Crystal, Case, Method, Remark, Lowest eigenvalue of ε(0), Middle eigenvalue of the static dielectric tensor, Largest eigenvalue of the static dielectric tensor
perovskite BaTiO3/BaSnO3 (001) superlattice, "1 and 1 cation planes in turn, stress-free, space group Amm2, pseudocubic axes a ≤ b, single domain at 0 K and fixed strain", DFT (PBEsol), the same calculation in r2SCAN+rVV10 missed its lab check, 22.0, 28.4, 29.1
perovskite SrZrO3 supercell of 8 formula units with 1 Zr replaced by Mg and another 1 by W, "lowest arrangement found, stress-free, space group P-1, pseudocubic axes a ≤ b ≤ c, single domain at 0 K and fixed strain", DFT (LDA), the same calculation in r2SCAN+rVV10 missed its lab check, 32.3, 36.6, 45.8
perovskite-phase BaTiO3 with Na occupying 1 of the Ba sites and F occupying 1 of the O sites in 8 formula units, "lowest arrangement found, stress-free, space group P1, pseudocubic axes a ≤ b ≤ c, single domain at 0 K and fixed strain", r2SCAN+rVV10 with PBEsol's Born charges and ε∞, "this method missed its lab check; a very soft mode makes the permittivity uncertain along one axis; functionals disagree over twofold along one direction; functionals give different space groups; the cell is polar, so this may be a frozen ferroelectric's response; its force constants are noisier than usual", 26.4, 44.1, 428
perovskite SrTiO3 with 2 Pb for Sr in 8 formula units, "one quasi-random cell, stress-free, space group Pm, pseudocubic axes a ≤ b ≤ c, single domain at 0 K and fixed strain", DFT (PBEsol), "the same calculation in r2SCAN+rVV10 missed its lab check; a very soft mode makes the permittivity uncertain along one axis; the cell is polar, so this may be a frozen ferroelectric's response; its symmetry isn't settled; omits the quantum motion that keeps real SrTiO3 non-polar", 74.9, 162, 1580
Ruddlesden-Popper Sr5Ti4O13 with 4 Pb for Sr in 2 formula units, "lowest arrangement found, stress-free, space group P-1, the ideal Ruddlesden-Popper cell's axes a ≤ b, single domain at 0 K and fixed strain", r2SCAN+rVV10 with PBEsol's Born charges and ε∞, this method missed its lab check, 50.1, 123, 212
"defective anatase TiO2 (12 f.u. cell, 4 Ti → V, 1 Ti vacancy)", "lowest arrangement found, stress-free, space group P1, the ideal anatase cell's axes a ≤ b, single domain at 0 K and fixed strain", r2SCAN+rVV10 with PBEsol's Born charges and ε∞, "this method missed its lab check; the cell is polar, so this may be a frozen ferroelectric's response", 23.8, 45.5, 70.9
perovskite BaTiO3 supercell of 8 formula units with 1 Ti replaced by Sc and another 1 by Nb, "lowest arrangement found, stress-free, space group Cm, pseudocubic axes a ≤ b ≤ c, single domain at 0 K and fixed strain", DFT (PBEsol), "the same calculation in r2SCAN+rVV10 missed its lab check; the cell is polar, so this may be a frozen ferroelectric's response", 31.9, 74.4, 90.6
perovskite BaTiO3 with 2 Ca for Ba and 2 Hf for Ti in 8 formula units, "one quasi-random cell, stress-free, space group Cm, pseudocubic axes a ≤ b ≤ c, single domain at 0 K and fixed strain", DFT (PBEsol), "the same calculation in r2SCAN+rVV10 missed its lab check; functionals disagree over twofold along one direction; the cell is polar, so this may be a frozen ferroelectric's response; its symmetry isn't settled", 23.7, 65.0, 69.0